Calculated properties

When LiRhF$_{4}$ (#65) is calculated with rVV10 (remark: doubtful), the electron effective mass is 5.14 m_e.
When CuInSiS4 (I-4) is calculated with GGA-PBEsol, the electron effective mass is 0.26 m_e.
We ran GGA-PBEsol on Sr3PCl3 (Pm-3m) and found that its electron effective mass is 0.41 m_e.
We ran r2SCAN+D3(BJ)-ATM on LuInGa$_{2}$N$_{4}$ (#82) and found that its electron effective mass is 0.21 m_e.
We ran LDA+U on LaYCu$_{2}$O$_{4}$ (#164) and found that its electron effective mass is 0.91 m_e.
We ran HSE06+D3(BJ) on SbNTe (#14) (remark: doubtful) and found that its electron effective mass is 0.60 m_e.
We ran GGA-PBEsol on K$_{2}$MgI$_{4}$ (#139) and found that its electron effective mass is 0.66 m_e.
We ran TASK on SrB$_{2}$S$_{4}$ (#66) and found that its electron effective mass is 0.62 m_e.
When NaSr$_{2}$AsO (#123) is calculated with WC, the electron effective mass is 0.19 m_e.
We ran optB88-vdW on K$_{2}$SrCdCl$_{6}$ (#225) and found that its electron effective mass is 0.39 m_e.
We ran GGA-PBEsol on Mg2Cd2ZnTe5 (R3m) and found that its electron effective mass is 0.10 m_e.
When CdZn3Se3Te (R3m) is calculated with HSE06, the electron effective mass is 0.12 m_e.
We ran GGA-PBEsol on PbCd$_{2}$Se$_{3}$ (#156) and found that its electron effective mass is 0.20 m_e.
We ran GGA-PBEsol on NaF$_{3}$ (#166) and found that its electron effective mass is 2.78 m_e.
When PbMnBr$_{2}$I$_{2}$ (#12) is calculated with rVV10 (remark: doubtful), the electron effective mass is 1.43 m_e.
When Cs2Rb2IBr3 (Cm) is calculated with GGA-PBEsol, the electron effective mass is 0.36 m_e.
When Cs$_{3}$RbCu$_{2}$P$_{2}$ (#6) is calculated with r²SCAN, the electron effective mass is 0.41 m_e.
We ran GGA-PBEsol on LaScO2Te (I4mm) and found that its electron effective mass is 1.39 m_e.
When Rb$_{2}$TlPO$_{4}$ (#121) is calculated with HSEsol, the electron effective mass is 1.72 m_e.
We ran r2SCAN+D3(BJ) on Si2STeSe2 (Cm) and found that its electron effective mass is 0.69 m_e.
When CsLuTe$_{2}$ (#166) is calculated with LMBJ, the electron effective mass is 0.49 m_e.
When BaSnTeO$_{6}$ (#188) is calculated with vdW-DF2, the electron effective mass is 0.46 m_e.
When GeHfO$_{4}$ (#65) is calculated with LDA+U, the electron effective mass is 0.35 m_e.
We ran GGA-PBEsol on Rb$_{2}$Na$_{2}$SeTe (#99) and found that its electron effective mass is 0.22 m_e.